{"formula": "BaSrPt2As2", "sg": "P-3m1", "case": "1 + 1 superlattice", "xc": "r2SCAN meta-GGA", "density of states within about 0.4 eV of the Fermi energy [states/eV per atom]": 0.508}